We ran HSE06 (relaxed in HSE06) on an interstitial N2 molecule in amorphous Ga-Zn oxide (Ga:Zn = 1:2) (at a site beside a void where it rests at charge 0 as an N2 molecule, with N bonded to Zn at 2.50 Å, and N bonded to no metal, Fermi level at the conduction band minimum, against N2 gas) (remark: a learned potential made the glass; not checked against measurements; without dispersion; one site in one model) and found that its formation energy in charge state 0 is 0.43 eV.
We ran harmonic transition-state theory on RPBE//rev-vdW-DF2 on the reaction Al(dmap)(CH3)* → Al(dmap)* + CH3* on Cu(111) (dmap: 1-dimethylamino-2-propoxide) and found that its log10 kf(200 °C) in s⁻¹ is 6.6, its log10 kf(300 °C) in s⁻¹ is 7.7, its log10 kf(400 °C) in s⁻¹ is 8.5 and its log10(k_rev/s⁻¹) at 300 °C, per site at unit coverages is 9.7.
We ran DD-r2SCAN on a Co_Ga center in InGaZnO4 (P2/m) (cation-ordered structure, lowest-energy configuration for each charge state) (remark: the spin is unsure; not checked against measurements) and found that its ε(+1/0) − Ev is 0.66 eV, its pressure coefficient of the (+1/0) charge transition level with respect to the valence band edge is 3 meV/GPa and its pressure coefficient of the (+1/0) transition level relative to the conduction band, as depth below the CBM is 20 meV/GPa.
We ran r2SCAN on r2SCAN+rVV10 geometries on a Cl atom (in Cl3OW; bonded to W, and to Ru of the surface) of reacted WOCl4 (split into Cl3OW (on Ru) and Cl (on Ru)) on bare Ru(0001) (coverage 0.99 per nm²) (remark: other products may be lower) and found that its initial-state Bader charge of Cl (no core hole) is -0.48 e, its Bader charge on Cl in the core-hole state, including the charge of the hole is -0.01 e and its extra electrons in the adsorbate's Bader volumes with the core hole relative to the ground state (overestimate of charge transfer) is 0.73.
We ran r2SCAN-D4//ωB97X-D3(BJ) on the gas-phase ion-pair formation e⁻ + Rh(acac)(C2H4) → Rh(acac)⁻ + C2H4⁺ + e⁻ (acac: acetylacetonato) (remark: not checked against measurements; a ground state's spin is unsure) and found that its thermochemical reaction threshold ΔE(0 K) is 11.55 eV.
When the reaction MoO2Cl* → MoO2* + Cl* (further dissociation; following MoO2Cl2 → MoO2Cl* + Cl*; the grafted Mo is bonded to two O of the surface) on anatase-TiO2 (101) surface without adsorbates (A = 1.16 nm² per surface cell) is calculated with RPBE//r2SCAN+rVV10 (remark: not checked against measurements), the reaction energy is 0.32 eV and the reaction energy for forming the product at the most favorable site found is 0.07 eV.
We ran HSE06 ΔSCF on r2SCAN+rVV10 geometries on a C atom (in C12H15HfO; bonded to H, 2 C and Hf; one of 8 alike) of the adsorbed product of the step O-Hf(MeCp)2(OMe)* + H2O → O-Hf(MeCp)2(OH)* + MeOH (earlier: Hf(MeCp)2Me(OMe) binds at O-H and loses Me as CH4) on α-cristobalite SiO2(101) with 4.9 single silanols per nm² (coverage 0.61 per nm²) (remark: its lab check passed, but had no case like this; the product may have lower forms) and found that its binding energy Eb of the carbon 1s level with respect to the vacuum level of the surface without adsorbates (calibrated to one measured line) is 290.31 eV.
We ran ωB97M-V//ωB97X-D3(BJ) on the gas-phase dissociation TaF4(OSiMe3)⁻ → TaF3(OSiMe3) + F⁻ (remark: not checked against measurements) and found that its dissociation energy at 0 K is 3.58 eV.
When a P_O center in monoclinic HfO2 (charge +2, spin 1/2, on the O site with 3 Hf at a mean 2.08 Å, about C1 symmetry, nucleus: O with 4 Hf at 2.04 to 2.27 Å, 2.55 Å from the atom with the most spin) is calculated with r2SCAN on HSE06 geometries (remark: this charge is never the stable one), the CQ(¹⁷O) is -1.34 MHz and the ∫(ρ↑ − ρ↓) dV over the atom's Voronoi cell is 0.024 electrons.
When the band of the antisymmetric B-H stretch of BH2 bonded to two Ge (one mode per cell) at the reacting site after the step BH3(g) → BH2* + H* (at the two atoms of one dimer (bare Ge and bare Ge)) on clean Si(001)-2×1 (2.4 nm² cell) is calculated with r2SCAN+rVV10 (remark: the product may have lower forms), the vibrational frequency in the harmonic approximation is 2611 cm⁻¹, the Morse estimate of the anharmonic vibrational wave number is 2507 cm⁻¹ and the ω_harm (D in place of H) is 1954 cm⁻¹.
We ran LAK on r2SCAN geometries on Ga-site-doped InGaZnO4 (R3m, Sb/(Sb + Ga) = 6.25 at.%, N_Sb = 7.7×10²⁰ cm⁻³) (Ga and Zn on separate crystal planes, periodically arranged neutral dopants, cell fixed to the undoped r2SCAN one, spin-orbit interaction omitted) (remark: not checked against measurements) and found that its mean energy of the Sb p level in the conduction band (above the valence band edge) is 4.94 eV, its bottom of the Sb p level in the conduction band (above the valence band edge) is 4.84 eV, its top of the Sb p level in the conduction band (above the valence band edge) is 5.07 eV, its filling of the Sb p level in the conduction band is 0.0 % and its share on Sb of the Sb p level in the conduction band is 31 %.
When an O vacancy with added H and F near the interface of amorphous Al2O3 on bixbyite In2O3(001) (within non-crystalline Al2O3, 0.1 Å from interface no. 1) is calculated with HSE06 (remark: one site in one model; a nearby site is lower; a lower state of another sort isn't counted; a lower structure may be missing; not checked against measurements), the binding energy (positive if bound) relative to a free H atom and a free F atom (charge +2 before and after) is 8.09 eV, the binding energy (positive if bound) relative to a free H atom and a free F atom (Fermi level at the VBM of bixbyite In2O3) is 8.09 eV, the binding energy (positive if bound) relative to a free H atom and a free F atom (Fermi level at mid-gap of bixbyite In2O3) is 8.09 eV and the binding energy (positive if bound) relative to a free H atom and a free F atom (Fermi level at the CBM of bixbyite In2O3) is 8.09 eV.